1. α-cristobalite SiO2(101) with 4.9 single silanols per nm², band of the scissor of CH2 bonded to C and N (mixed with the antisymmetric deformation of CH3 bonded to C; 5 modes per cell) at the reacting site after the step O-H* + Hf(NEt2)4 → O-Hf(NEt2)3* + HNEt2, 1.6 nm² cell: r2SCAN+rVV10 (remark: such values missed their lab check in r2SCAN+rVV10; the product may have lower forms) lowest harmonic frequency in the band 1458 cm-1, ν̃_harm of the band's highest-wavenumber component 1500 cm-1
2. (0001) face of beta-Si3N4 carrying 6.0 NH2 sites and 6.0 NH sites per nm², band of the scissor of NH2 bonded to Hf and Si (3 modes per cell) at the reacting site after the step N-H* + HfI4 → N-HfI3* + HI, cell area 1.5 nm²: r2SCAN+rVV10 (remark: such values missed their lab check in r2SCAN+rVV10; the product may have lower forms) lowest harmonic frequency in the band 1534 cm-1, ν̃_harm of the band's highest-wavenumber component 1554 cm-1, ω_harm for an E-field along the surface normal 1544 cm-1, harmonic frequency for in-plane polarization 1536 cm-1